First-principles data

Q: What does DFT (PBEsol) give for Li2SiO3 (Aem2, orthorhombic)?
A: The formation energy is -2.57 eV atom⁻¹.
In the lab, Li2SiO3 (orthorhombic, Cmc21) shows a formation enthalpy of -1649.5 kJ/mol (298.15 K).

Q: What does DFT (PBEsol) give for Be2AuPd2Rh (P4/mmm, tetragonal)?
A: The formation energy is -0.48 eV atom⁻¹.

Q: What does HSE06+D3 give for chalcopyrite GaAgS2?
A: The formation energy is -0.63 eV atom⁻¹.
Experimentally, it has a formation enthalpy of -302.8 kJ/mol (298 K, EMF).

Task: estimate the r2SCAN meta-GGA result for Sr2BaS3 (I4/mmm, tetragonal).
Answer: formation energy -2.43 eV atom⁻¹

Task: estimate the r2SCAN meta-GGA result for CsSb2F7 (C2/c).
Answer: formation energy -2.66 eV atom⁻¹

Q: What does r2SCAN meta-GGA give for NaNbF6 (R-3)?
A: The formation energy is -3.36 eV atom⁻¹.

Task: estimate the r2SCAN meta-GGA result for Ce2PbN2 (I4/mmm, tetragonal).
Answer: formation energy -1.34 eV atom⁻¹

Q: What does r2SCAN meta-GGA give for HgPb2F6 (Immm, orthorhombic)?
A: The formation energy is -2.25 eV atom⁻¹.

Task: estimate the r2SCAN meta-GGA result for PaLuO4 (P4/mmm, tetragonal).
Answer: formation energy -3.98 eV atom⁻¹

Q: What does HSE06 hybrid DFT give for chalcopyrite-type CuPN2?
A: The formation energy is -0.26 eV atom⁻¹.

Task: estimate the r2SCAN+rVV10 result for Ba2SbH (P4/nmm, tetragonal).
Answer: formation energy -1.12 eV atom⁻¹

Task: estimate the DFT (PBE) result for Ir2AlB2 (I4/mmm).
Answer: formation energy -0.42 eV atom⁻¹